{"formula": "fluorite calcium fluoride", "case": "diffusion of F-site O via F vacancies, path: the lowest for long-range travel, charge 0", "xc": "DFT-HSE06", "remark": "not checked against measurements", "migration barrier [eV]": 1.04, "activation volume for migration (positive when the barrier increases with pressure) [Å³]": 0.9, "lowest slope of migration energy vs. tensile biaxial strain in the (001) plane among hop orientations [meV/%]": -79, "rate of change of the diffusion barrier with equibiaxial tensile strain in the (001) plane, highest value over orientations [meV/%]": 29, "minimum strain derivative of the migration barrier over orientations, uniaxial stress along [110] (tensile strain positive) [meV/%]": -44, "highest change in migration barrier per unit tensile strain over all orientations, uniaxial stress along [110] [meV/%]": 8}
{"formula": "zinc-blende InP", "sg": "F-43m", "case": "H migration by the interstitial mechanism, path: the lowest for long-range travel, charge +1", "xc": "DFT-PBEsol", "migration barrier [eV]": 0.69}
{"formula": "wurtzite gallium nitride", "case": "diffusion of Ga-site Be via Ga vacancies, path: the lowest for long-range travel within one plane, charge -4", "xc": "DFT-PBEsol", "remark": "the pair may not be bound; not checked against measurements", "migration barrier [eV]": 1.99}
{"formula": "diniobium nitride", "sg": "No. 162", "case": "diffusion of interstitial Ni", "xc": "DFT-r2SCAN", "remark": "not checked against measurements", "migration barrier within the (001) plane [eV]": 1.58, "E_m (3D) [eV]": 2.57, "E_sol of Ni at the highest saddle point (μ_Ni = E_bulk) [eV]": 4.65}
{"formula": "diamond-cubic germanium", "case": "diffusion of interstitial Zr, path: the lowest for long-range travel, charge +2", "xc": "DFT-PBEsol", "migration barrier [eV]": 1.59}
{"formula": "intermetallic Os2Al3", "sg": "No. 139", "case": "Al self-interstitial", "xc": "DFT-r2SCAN", "remark": "this method missed its lab check on diffusion in compounds; a lower path may exist; uses lower magnetic states in which it wasn't relaxed", "migration energy along the c axis [eV]": 2.08, "activation energy for diffusion along c (formation + migration), stoichiometric crystal at 300 °C [eV]": 7.33}
{"formula": "tungsten carbide", "sg": "No. 187", "case": "diffusion of interstitial Mg", "xc": "DFT-r2SCAN", "remark": "not checked against measurements", "migration barrier within the (001) plane [eV]": 3.20, "upper bound on the 3D migration barrier [eV]": 4.69, "E_sol of Mg at the highest saddle point (μ_Mg = E_bulk) [eV]": 12.04}
{"formula": "Al3Ti", "sg": "I4/mmm", "case": "interstitial Al, D022 structure", "xc": "DFT-PBEsol", "remark": "the same calculation in r2SCAN missed its lab check on diffusion in compounds", "basal-plane migration energy [eV]": 1.04, "activation enthalpy of diffusion perpendicular to c, ΔH_f + ΔH_m, at stoichiometry and 300 °C [eV]": 3.37, "migration energy along the c axis [eV]": 1.53, "activation energy for diffusion along c (formation + migration), stoichiometric crystal at 300 °C [eV]": 3.86}